Simulation summary

amorphous In-Ga-Zn oxide (In:Ga:Zn = 1:3:6), O atom (neighbours Zn at 1.95 Å (which has 4 O), Zn at 2.00 Å (4 O), Zn at 2.11 Å (4 O), In at 2.52 Å (4 O); 4.33 Å from the defect) at an O vacancy holding one H (charge 0; as H on metal; the missing O was bonded to 1 In, 1 Ga and 2 Zn; nearest metals Ga at 1.9 Å, Zn at 2.0 Å, Zn at 2.3 Å, In at 2.8 Å and Ga at 3.6 Å); DFT-r2SCAN (remark: a learned potential made the glass; it may ionize in a larger cell; this form is never the stable one in HSE06); s-orbital spin population in the atom's PAW sphere 0.016 electrons; spin-up minus spin-down p occupancy of the atom's PAW sphere 0.072 electrons
amorphous indium gallium zinc oxide with an atomic ratio of In:Ga:Zn = 2:1:3, O atom (bonded to 1 In and 2 Zn at 1.88 to 2.04 Å), non-defective cell, melt-quench realization 5; DFT-r2SCAN (remark: such values missed their lab check; a learned potential made the glass); ¹⁷O quadrupole coupling C_Q (eQV_zz/h) 4.79 MHz; EFG asymmetry parameter η 0.20
amorphous oxide of In and Zn in the atomic ratio 1:1, Zn atom (bonded to 4 O and 1 H; to 5 O without the defect; 2.21 Å from the defect) at an O vacancy holding two H (charge 0; as two H on metals; the missing O was bonded to 2 In and 2 Zn; nearest metals Zn at 2.0 Å, In at 2.1 Å, Zn at 2.5 Å, In at 2.7 Å and In at 3.4 Å); DFT-r2SCAN (remark: such values missed their lab check; a learned potential made the glass; the structure isn't a minimum in HSE06); ⁶⁷Zn quadrupolar coupling constant C_Q 20.9 MHz; EFG asymmetry parameter η 0.67
bare W(110), band of the C-C stretch of C bonded to three C and Ru (mixed with the antisymmetric deformation of CH3 bonded to C; one mode per cell) at the reacting site after the step Ru(dmbd)(CO)3 → Ru(dmbd)(CO)2* + CO* (dmbd = 2,3-dimethylbutadiene), 1.1 nm² cell; r2SCAN+rVV10 (remark: such values missed their lab check in r2SCAN+rVV10; the product may have lower forms); vibrational frequency in the harmonic approximation 1421 cm-1
Co1 Si2 (Fm$\bar{3}$m), random distribution of Sb on the Si sublattice, 2.9 defects per 100 lattice sites, i.e. 4% of the Si sublattice, static lattice, directionally averaged; LDA + Kubo-Greenwood on PBEsol geometries (remark: the extrapolation to zero broadening is over 20% unsure); ρ$_{0}$ 3.5 μΩ-cm; ratio of residual resistivity ρ$_{0}$ to defect content 1.2 μΩ cm per % of sites
HF/H$_{3}$O⁺ etching of the Ge-H bond of the Ge(SiH$_{3}$)$_{3}$-H cluster (model for SiGe) in water, adduct-free direct pathway, 1 M etchant as a preformed complex, 3 added explicit waters; ωB97M-V/C-PCM//B3LYP-D4 (remark: this method missed its lab check; the change with temperature is unreliable; ωB97M-V's barriers for Ge and SiGe are far above those from measured etch rates); log10 of the per-bond transition state theory rate in s⁻¹ at 80 °C with 1 M preformed etchant complex -10.6
wurtzite-structure GaN containing 16.7 at.% lithium and 16.7 at.% tantalum relative to total cations, 0 GPa, Ga$_{32}$Li$_{8}$Ta$_{8}$N$_{48}$ quasirandom supercell, single configuration; DFT-r2SCAN (remark: not checked against measurements); stiffened longitudinal acoustic velocity along c 5.44 km/s
transition structure for forming RuCl3 and CH3Cl from RuCl4 and CH3 by gas-phase abstraction, doublet path; ωB97X-D3(BJ); abs(ν$_{imag}$) 228 cm-1; internuclear distance R(Ru–C) of the additional bond between the two reactant fragments 2.02 Å; Ru–C Mayer BO (additional inter-reactant bond) 0.75; internuclear distance R(Ru–H) of the additional bond between the two reactant fragments 1.87 Å; Ru–H Mayer BO (additional inter-reactant bond) 0.23; Hirshfeld partial charge summed over the first reactant's atoms -0.16 e